PBEsol+D3(BJ)-ATM predicts that Al3InPAsSb2 in Amm2 (on the lattice of Al3GaPAsSb2) has a lowest optical phonon at the zone centre (negative if imaginary) of 36.08 cm⁻¹.
GGA-PBEsol gives Cs₃At₂IBr₃Cl₃ in Cm, no. 8 a lowest optical phonon at the zone centre (negative if imaginary) of 28.28 cm⁻¹, a mean electronic relative permittivity of 3.778 and a long-wavelength refractive index (mean over directions) of 1.944.
PET-OMat-S (machine-learned potential) predicts that Ni₂Ir in P6̄m2, no. 187 has a lowest optical phonon at the zone centre (negative if imaginary) of 52.05 cm⁻¹.
HSE gives Li₂Nb₂Se₃S in P3m1, no. 156 (+3% uniaxial deformation along [112̄0]) a lowest optical phonon at the zone centre (negative if imaginary) of 46.42 cm⁻¹.